rSCAN predicts that Fe4CoGa5 [P4/mmm] (remark: doubtful: it includes the strain energy of another functional's geometry) has a formation energy of 0.08 eV per atom. BEEF-vdW gives hexagonal close-packed Al (shear strain of +3.6% between the [0001] and [11-20] directions) (remark: doubtful: the k-mesh, or the interpolation on it, may be too coarse) an energy relative to the unstrained cell of 1.393 meV/atom and a shear stress of 0.691 GPa. r2SCAN gives Pt6Zn3Al2Ga [Cmmm] a density of 14.41 g/cm³, a mean distance to the nearest neighbour of 2.651 Å, a lattice constant a of 4.013 Å, a lattice constant b of 12.02 Å, a lattice constant c of 7.125 Å and a mean distance from the Pt site to its 8 nearest neighbours of 2.682 Å. r2SCAN+SOC gives Ru6PtNi2 [P-3m1] (3 GPa) a volume of 13.1 Å³ per atom. r2SCAN predicts that CdGa2GeAs4 [I-42m] has a volume of 24.0 Å³ per atom. PBEsol gives MgLaZn2In [F222] (atomic ordering with I-4m2 symmetry) a density of states within about 0.4 eV of the Fermi level of 0.589 states/eV per atom. AK13 gives K2SrCdSb2 [P-4m2] a calculated smallest direct gap of 1.779 eV. PET-OMat-S (machine-learned potential) gives Pb6S2SeTe3 [Pmmm] (+0.75% biaxial strain in the (001) plane) an energy relative to the unstrained cell of 0.839 meV/atom and a mean in-plane stress, positive in tension of 0.552 GPa. BEEF-vdW predicts that TiNb3Co7Pt [R3m] has a density of states within about 0.4 eV of the Fermi level of 1.389 states/eV per atom. PBEsol gives GeSi3O8 [Cmmm] a lowest optical phonon at the zone centre (negative if imaginary) of 200.4 cm⁻¹, a mean electronic relative permittivity of 3.670 and a long-wavelength refractive index (mean over directions) of 1.916. r2SCAN gives Sr3Zn2Sn2 [Immm] a density of states within about 0.2 eV of the Fermi level of 0.396 states/eV per atom. PET-OMat-S (machine-learned potential) gives MnRePt6Ni [Fmm2] a volume of 14.6 Å³ per atom. DD-r2SCANH predicts that K2TaNbO6 [Fm-3m] has a calculated smallest direct gap of 3.705 eV. PBEsol gives PbAg2GeO4 [I222] (at 12 GPa) a volume of 13.1 Å³ per atom. r2SCAN+rVV10 gives Ti2MoTe6 [C2/m] a density of 6.409 g/cm³, a mean distance to the nearest neighbour of 2.742 Å, a lattice constant a of 17.59 Å, a lattice constant b of 3.695 Å, a lattice constant c of 8.173 Å and a β of the conventional cell of 110.9 °. PET-MAD-S 1.6 (machine-learned potential) predicts that Zr2Sn [I4/mmm] has a bulk modulus of 95 GPa.